First-principles data

Formula; Symmetry; Case; Functional; Result
Ru2Ga3; I4/mmm, No. 139; -0.75% uniaxial strain along [100]; r2SCAN+D3(BJ)-ATM+SOC; "density of states within about 0.2 eV of the Fermi level 0.336 states/eV per atom; energy relative to the unstrained cell 0.588 meV/atom; uniaxial stress, positive in tension -1.840 GPa"
Ta3MoCo2; Fmm2, No. 42; -; optB88-vdW; density of states within about 0.2 eV of the Fermi level 0.893 states/eV per atom
PtAl; P3m1; -; DFT-HSE06; density of states within about 0.2 eV of the Fermi level 0.314 states/eV per atom
MoRuIrO6; P3m1, No. 156; +1% biaxial strain in the (0001) plane; DFT-r2SCAN; "density of states within about 0.2 eV of the Fermi level 0.245 states/eV per atom; spin polarisation near the Fermi level 12.34 %; largest spin moment on one atom 1.363 μB; energy relative to the unstrained cell 3.295 meV/atom; mean in-plane stress, positive in tension 5.388 GPa"
Ti6Ga2C; P4/mmm; -1% uniaxial strain along [001]; DFT-PBEsol; "density of states within about 0.2 eV of the Fermi level 1.029 states/eV per atom; energy relative to the unstrained cell 0.681 meV/atom; uniaxial stress, positive in tension -1.494 GPa"
CaRhCoP2; I-4m2, No. 119; +3% shear strain between [110] and [001]; DFT-PBEsol; "density of states within about 0.2 eV of the Fermi level 0.626 states/eV per atom; spin polarisation near the Fermi level 12.85 %; largest spin moment on one atom 0.449 μB; energy relative to the unstrained cell 3.657 meV/atom; shear stress 2.703 GPa"
La3YBi4; Cmmm, No. 65; +6.75% shear strain between [100] and [001]; DFT-HSE06; "density of states within about 0.2 eV of the Fermi level 0.085 states/eV per atom; energy relative to the unstrained cell 28.40 meV/atom; shear stress 3.870 GPa"
CaIr2BP; I4mm, No. 107; -; DFT-PBEsol; "density of states within about 0.2 eV of the Fermi level 0.264 states/eV per atom; shear modulus (Hill average) 99.01 GPa; Young's modulus (Hill average) 229.1 GPa; elastic constant C11 346.4 GPa; elastic constant C12 155.7 GPa; elastic constant C13 48.09 GPa"
Hf2VMo2; R-3m, No. 166; +1.2% uniaxial strain along [11-20]; DFT (LDA); density of states within about 0.2 eV of the Fermi level 1.121 states/eV per atom
InCu2Sn4; R-3m, No. 166; +2% biaxial strain in the (11-20) plane; optB86b-vdW; density of states within about 0.2 eV of the Fermi level 0.414 states/eV per atom
In3SbP3As; Amm2, No. 38; on the lattice of In3GaP3As; DFT-r2SCAN; density of states within about 0.2 eV of the Fermi level 0.290 states/eV per atom
SrIrGe2; R-3m; +0.75% biaxial strain in the (0001) plane; DFT-PBEsol; "density of states within about 0.2 eV of the Fermi level 0.623 states/eV per atom; mean Fermi velocity 4.084 10⁵ m/s; energy relative to the unstrained cell 1.545 meV/atom; mean in-plane stress, positive in tension 1.633 GPa"
Nb3Au2; I4/mmm; +3% uniaxial strain along [100]; BLYP; "density of states within about 0.2 eV of the Fermi level 0.745 states/eV per atom; energy relative to the unstrained cell 6.118 meV/atom; uniaxial stress, positive in tension 3.426 GPa"
LaNiSiN; P4/nmm, No. 129; -; DFT (LDA); density of states within about 0.2 eV of the Fermi level 0.471 states/eV per atom
rutile-type RuO2; -; -; r2SCAN+SOC; density of states within about 0.2 eV of the Fermi level 0.499 states/eV per atom
C15 NbCr2; -; -1.2% uniaxial strain along [110]; DFT-r2SCAN; "density of states within about 0.2 eV of the Fermi level 0.992 states/eV per atom; energy relative to the unstrained cell 1.121 meV/atom; uniaxial stress, positive in tension -2.256 GPa"
RuCoNiAl3; P4mm; -1% biaxial strain in the (110) plane; rMS-RPBEl; "density of states within about 0.2 eV of the Fermi level 0.347 states/eV per atom; energy relative to the unstrained cell 3.372 meV/atom; mean in-plane stress, positive in tension -4.358 GPa"
VTaCSe2; P3m1, No. 156; +0.75% biaxial strain in the (11-20) plane; DFT (LDA); "density of states within about 0.2 eV of the Fermi level 0.207 states/eV per atom; energy relative to the unstrained cell 0.940 meV/atom; mean in-plane stress, positive in tension 1.329 GPa"
MnHfN2; P3m1, No. 156; -; DFT-PBEsol; "density of states within about 0.2 eV of the Fermi level 0.754 states/eV per atom; mean Fermi velocity 2.338 10⁵ m/s; shear modulus (Hill average) 93.70 GPa; Young's modulus (Hill average) 251.6 GPa; elastic constant C11 419.9 GPa; elastic constant C12 168.0 GPa"
CdPt5P; P4/mmm, No. 123; -; vdW-DF-C09; density of states within about 0.2 eV of the Fermi level 0.447 states/eV per atom
MgScV2N; P4/mmm; -; DFT (LDA); density of states within about 0.2 eV of the Fermi level 0.794 states/eV per atom
RuCuO3; Pmmm, No. 47; -; BEEF-vdW; density of states within about 0.2 eV of the Fermi level 0.620 states/eV per atom
PdPtAgGa; I4/mmm, No. 139; +1% biaxial strain in the (001) plane; r2SCAN+D3(BJ)+SOC; "density of states within about 0.2 eV of the Fermi level 0.272 states/eV per atom; energy relative to the unstrained cell 1.563 meV/atom; mean in-plane stress, positive in tension 1.553 GPa"
Ba2Cd6BiSb; Amm2, No. 38; -; r2SCAN+SOC; density of states within about 0.2 eV of the Fermi level 0.202 states/eV per atom